Computed values

TiAl (P4/mmm), L1₀, in-plane biaxial tension on (110) with ε_xx = ε_yy and σ_zz = 0, z normal to the plane by DFT (r2SCAN) → distance between the Ti-Ti neighbours that the load stretches most (at 0% biaxial strain) 2.811 Å, distance between the Ti-Ti neighbours that the load stretches most (at 0.8% biaxial strain) 2.833 Å, distance between the Ti-Ti neighbours that the load stretches most (at 2% biaxial strain) 2.867 Å, distance between the Ti-Ti neighbours that the load stretches most (at 4% biaxial strain) 2.923 Å